Computed values

- C6H8MnO4S2 (space group No. 18): r2SCAN+rVV10 and HSE06 maximum energy harvesting figure of merit 0.23 GPa
- Zr3SiO8 (space group I-42m): DFT-r2SCAN maximum energy harvesting figure of merit 162 GPa
- ordered Hg0.5Zn0.5Te (space group No. 115): r2SCAN+rVV10 and r2SCAN maximum energy harvesting figure of merit 0.2 GPa
- TeOF2 (space group No. 4): r2SCAN+rVV10 and r2SCAN maximum energy harvesting figure of merit 7.9 GPa
- C5H12CdCl3N (space group No. 9): r2SCAN+rVV10 and r2SCAN maximum energy harvesting figure of merit 0.24 GPa
- Ag3MoO3F3 (space group No. 146): DFT-r2SCAN maximum energy harvesting figure of merit 1.3 GPa
- Tl3PbCl5 (space group P41): r2SCAN+rVV10 and r2SCAN maximum energy harvesting figure of merit 0.26 GPa
- Rb2Al2Si3O10 (space group No. 43): DFT-r2SCAN maximum energy harvesting figure of merit 1.7 GPa
- Cs2CoSiO4 (space group No. 36): r2SCAN+U and HSE06 maximum energy harvesting figure of merit 0.08 GPa
- ordered PbZr0.5Ti0.5O3 (space group No. 8): DFT-r2SCAN maximum energy harvesting figure of merit 84.9 GPa
- Hg3BeTe4 (space group No. 215): r2SCAN+rVV10 and r2SCAN maximum energy harvesting figure of merit 0.07 GPa
- Ag2InBS4 (space group I-4): DFT-r2SCAN maximum energy harvesting figure of merit 4.1 GPa